First-principles data

r2SCAN gives Bi6O3GeS5 [Cmme] (middle pair) (remark: doubtful) a M_tot per cell of 2 μB and a maximum local spin moment of 0.354 μB.
LDA predicts that neutral Va(F) (site 1 of 2) in PbGe2F6 [C2/m] (36 atoms per supercell) has a computed largest energy gap near the Fermi level of 1.461 eV and a computed HOMO-LUMO energy gap ΔEHL of 0.397 eV.
CAM-B3LYP gives CuTlTe2 [Fdd2] (remark: doubtful: the run may have ended in a false, metastable or unconverged electronic or spin state) a computed energy band gap of 0.72 eV. As measured, CuTlTe2 (phase not stated) has a band gap of 0.9 eV.
PBEsol predicts that neutral Mo(Te) (next to 1 Mo and 2 W) in a sheet of W2MoS4Te2 (27 atoms per supercell) (remark: doubtful) has an ionization potential of 3.93 eV.
r2SCAN gives Pb(Ti) in A15 Ti3Pt (1 of 24 replaced) a lattice parameter a of 5.048 angstrom, an average distance from the dopant site to its 14 nearest neighbors of 2.999 angstrom and a relative change in volume per atom of 1.556 %.
HSE03 predicts that Mn2GaGe [I4mm] has a computed energy band gap of 0.00 eV.
rev-vdW-DF2 gives the (110) surface of MgTaPt2 [P4/mmm] (10.1 Å film) (remark: doubtful) an electronic density of states near the Fermi level (within about 0.2 eV) of 0.603 states/eV per atom.
OFR2 predicts that Ge(As) (site 1 of 2) in K2Mo3As3 [P-6m2] (1 of 12 replaced) has an electronic density of states near the Fermi level (within about 0.4 eV) of 0.539 states/eV per atom.